Simulation summary

r2SCAN+rVV10 gives Cu substituting for Pd (4-fold site) in Pd2Si (space group P31m) (1 in 18) a substitution energy E<sub>sub</sub> of 0.89 eV.